With GGA-PBEsol, we obtain for PbSi7C4Ge4 in P3m1 (at 5 GPa) a V/N of 15 Å³ per atom.
With GGA-PBEsol, we obtain for BaCaTi2O6 in P4/mmm (-0.75% biaxial strain in the (001) plane) a V/N of 12 Å³ per atom.
Calculations on Sb2PCl in P3m1 (at 3 GPa) with PW91 (remark: doubtful) yield a density of states N(E) averaged over approximately E_F ± 0.4 eV of 0.327 states/eV per atom.
Calculations on L12 CuAu3 (under biaxial strain of +1% in the (001) plane) with GGA-PBE yield an average Fermi velocity of 9.062 10⁵ m/s, an E_strain of 1.208 meV atom⁻¹ and an average in-plane stress (tensile positive) of 1.053 GPa.